Simulation summary

* BaPu(BO₃)₂ (R3̄): r2SCAN me* in the ab plane 2.6 m_e
* C₁₃H₂₂O₅ (P1̄): r²SCAN+rVV10 electron m* at 21° relative to the a–b plane normal 16 m_e, effective mass of electrons at an angle of 17° to the crystallographic b axis 32 m_e
* LaV(PO₄)₂ (C2/m): r²SCAN+U electron effective mass me* along the b direction 1.6 m_e
* Cs2Cu2Te3 (P-1): r²SCAN+rVV10 electron m* at 15° relative to [111] 0.20 m_e, electron effective mass at 26° from the normal to the bc plane 1.8 m_e, electron m* at 16° relative to [111̄] 1.8 m_e
* PdSeICl (P1̄): r²SCAN+rVV10 electron m* at 15° relative to [111̄] 0.39 m_e, electron m* at 4° relative to [111] 0.97 m_e, electron m* at 25° relative to [11̄0] 2.0 m_e
* La₅AlSi₂O₁₃ (Pm): r2SCAN effective mass of electrons at an angle of 20° to the crystallographic a axis 20 m_e, electron effective mass me* along the b direction 26 m_e, electron m* at 20° relative to the a–b plane normal 27 m_e
* SrFe₂(SeO₃)₄ (P2/m): r²SCAN+U effective mass of electrons in the [101̄] direction 24 m_e, effective mass of electrons in the [101] direction 32 m_e, electron effective mass me* along the b direction 36 m_e
* LaYbO3 (Pnma): r2SCAN me*[001] 22 m_e, conduction-band effective mass along a 24 m_e, electron effective mass me* along the b direction 30 m_e